Simulation summary

InB4As2P3 [R3m] / DFT-PBEsol (remark: without LO-TO splitting) / highest-frequency Γ mode without LO–TO splitting: 752 cm-1